Simulation summary

PET-OMAD-S (machine-learned potential) gives Mg<sub>3</sub>Au<sub>2</sub>Zn (P4/mmm, #123) a formation energy per atom of -0.43 eV per atom.